Q: What does harmonic transition-state theory on optB88-vdW//rev-vdW-DF2 give for Cl atom transfer from adsorbed AlClI2 to the Al-terminated NiAl(100) surface, leaving AlI2* (remark: the same calculation in rev-vdW-DF2 missed its lab check on barriers; an adsorbate has partly split)?
A: The lg(k_rev/s⁻¹) at 300 °C, site-normalised, unit coverages is 9.3.